According to r²SCAN, Ti at the Σ11 (332)[1-10] symmetric tilt grain boundary in fcc Al (substituting for Al, 2.67 solute atoms per nm²) has a nearest-neighbor Ti-Al distance (shortest) of 2.73 Å, a shortest Ti–Ti interatomic distance of 2.82 Å and a normal expansion relative to the clean grain boundary of -0.04 Å.

At the r²SCAN level, Al3Ti [I4/mmm] (D022 structure, in shear on (010) along [100], other stresses relaxed) shows a smallest titanium–aluminum separation at maximum stress between atoms that were neighbours at zero strain of 2.53 Å, a max. Ti-Al interatomic distance at max. stress (zero-strain neighbor list) of 3.16 Å, a shortest Al–Al bond length at peak stress among bonds present in the unstrained crystal of 2.53 Å and a longest Al–Al bond length at peak stress (bonds as defined in the unstrained crystal) of 3.16 Å.